With r2SCAN+D3(BJ), we obtain for BaCd2Sb (P4mm) a density of states N(E) averaged over approximately E_F ± 0.2 eV of 0.464 states/eV per atom and an average Fermi velocity of 4.636 10⁵ m/s.

Calculations on CGeSiSn (P3m1, No. 156) with optB88-vdW yield a density of states N(E) averaged over approximately E_F ± 0.2 eV of 0.053 states/eV per atom.

Calculations on Ge2NbSi2Ti3 (Pmmm, No. 47) with HSE yield a density of states N(E) averaged over approximately E_F ± 0.2 eV of 0.430 states/eV per atom.

With DFT-LDA, we obtain for NbPtRhRu (Pmmm, No. 47) (same cell size and shape as MoRuRhPt) a density of states N(E) averaged over approximately E_F ± 0.2 eV of 0.526 states/eV per atom and an average Fermi velocity of 5.337 10⁵ m/s.

Calculations on BaSi3Zn (I-4m2, No. 119) (same cell size and shape as BaZnAl3) with r²SCAN yield a density of states N(E) averaged over approximately E_F ± 0.2 eV of 0.387 states/eV per atom, a direction-averaged Drude plasma frequency of 4.461 eV, an intraband plasma frequency ω_p (E ∥ ab) of 4.961 eV, a free-carrier plasma energy in the c direction of 3.239 eV, a directionally averaged resistivity–mean free path product of 18.28 10⁻¹⁶ Ω m² and a resistivity–mean free path product in the basal plane of 15.71 10⁻¹⁶ Ω m².

Calculations on In4AlAs3Sb2 (R3m) (+1.5% biaxial strain in the (0001) plane) with r2SCAN+rVV10+SOC yield a density of states N(E) averaged over approximately E_F ± 0.2 eV of 0.020 states/eV per atom.

Calculations on As4BeCuGe2 (I-42m, No. 121) with GGA-PBEsol yield a density of states N(E) averaged over approximately E_F ± 0.2 eV of 0.393 states/eV per atom.

With DFT-LDA, we obtain for δ′-niobium mononitride ((11-20)-plane biaxial strain: +0.5%) a density of states N(E) averaged over approximately E_F ± 0.2 eV of 0.201 states/eV per atom, an average Fermi velocity of 4.804 10⁵ m/s, an energy difference ΔE with respect to the unstrained lattice of 0.974 meV atom⁻¹ and an average in-plane normal stress (+ tensile, − compressive) of 3.603 GPa.

Calculations on SiTi3 (Pm-3n, No. 223) with DFT-LDA yield a density of states N(E) averaged over approximately E_F ± 0.2 eV of 1.420 states/eV per atom.

Calculations on Mo4TaTi3 (Pmm2, No. 25) with HSE yield a density of states N(E) averaged over approximately E_F ± 0.2 eV of 0.659 states/eV per atom.

Calculations on CSiSn2 (R3m, No. 160) with r2SCAN+rVV10 (remark: doubtful) yield a density of states N(E) averaged over approximately E_F ± 0.2 eV of 0.351 states/eV per atom.

With revTPSS, we obtain for HfMoSi (Ima2, No. 46) a density of states N(E) averaged over approximately E_F ± 0.2 eV of 0.544 states/eV per atom.

With HISS, we obtain for hexagonal GePd2 a density of states N(E) averaged over approximately E_F ± 0.2 eV of 0.178 states/eV per atom.

Calculations on cubic Laves phase Al2Ca with MS-PBEl yield a density of states N(E) averaged over approximately E_F ± 0.2 eV of 0.456 states/eV per atom.

Calculations on NiSi2 (nickel disilicide) (I4/mcm, No. 140) (same cell size and shape as NiAl2) with WC yield a density of states N(E) averaged over approximately E_F ± 0.2 eV of 0.445 states/eV per atom.

With GGA-PBEsol, we obtain for CaCoP2Rh (I-4m2, No. 119) a density of states N(E) averaged over approximately E_F ± 0.2 eV of 0.625 states/eV per atom, a spin polarization around the Fermi energy of 13.17 %, a modulus of rigidity (Hill average) of 79.16 GPa, a Young's modulus (Voigt–Reuss–Hill average) of 197.3 GPa, a c11 of 227.5 GPa and a c12 of 64.04 GPa.

Calculations on CuLaYZn (F-43m, No. 216) with DFT-LDA yield a density of states N(E) averaged over approximately E_F ± 0.2 eV of 0.996 states/eV per atom and an average Fermi velocity of 3.279 10⁵ m/s.

Calculations on BPd2 (Pnnm, No. 58) (uniaxially strained by +2% along [001], zero transverse strain) with PBEsol+SOC yield a density of states N(E) averaged over approximately E_F ± 0.2 eV of 0.289 states/eV per atom.

Calculations on Mn2FeIn (F-43m) with GGA-PBEsol (remark: not the ground state) yield a density of states N(E) averaged over approximately E_F ± 0.2 eV of 0.963 states/eV per atom, an average Fermi velocity of 1.522 10⁵ m/s, a spin polarization around the Fermi energy of 32.21 %, a modulus of rigidity (Hill average) of 20.23 GPa, a Young's modulus (Voigt–Reuss–Hill average) of 58.24 GPa and a c11 of 160.2 GPa.

Calculations on CTaZr (P3m1, No. 156) (same cell size and shape as HfZrC) with GGA-PBEsol yield a density of states N(E) averaged over approximately E_F ± 0.2 eV of 1.158 states/eV per atom, an average Fermi velocity of 2.357 10⁵ m/s, a direction-averaged Drude plasma frequency of 3.974 eV, an intraband plasma frequency ω_p (E ∥ ab) of 3.925 eV, a free-carrier plasma energy in the c direction of 4.071 eV and a directionally averaged resistivity–mean free path product of 8.464 10⁻¹⁶ Ω m².

With r²SCAN, we obtain for Hf2PdPt3 (P4mm, No. 99) a density of states N(E) averaged over approximately E_F ± 0.2 eV of 0.520 states/eV per atom, a direction-averaged Drude plasma frequency of 4.434 eV, an intraband plasma frequency ω_p (E ∥ ab) of 4.726 eV, a free-carrier plasma energy in the c direction of 3.781 eV, a directionally averaged resistivity–mean free path product of 13.30 10⁻¹⁶ Ω m² and a resistivity–mean free path product in the basal plane of 12.25 10⁻¹⁶ Ω m².

With optB86b-vdW, we obtain for Zr4GaSi (I422) a density of states N(E) averaged over approximately E_F ± 0.2 eV of 0.774 states/eV per atom.

With optB88-vdW, we obtain for 3R-niobium disulphide ((0001)-plane biaxial strain: -1%) a density of states N(E) averaged over approximately E_F ± 0.2 eV of 0.936 states/eV per atom, an average Fermi velocity of 2.197 10⁵ m/s, an energy difference ΔE with respect to the unstrained lattice of 2.664 meV atom⁻¹ and an average in-plane normal stress (+ tensile, − compressive) of -2.435 GPa.

With r²SCAN, we obtain for GeTiW (P-62m, No. 189) a density of states N(E) averaged over approximately E_F ± 0.2 eV of 0.752 states/eV per atom.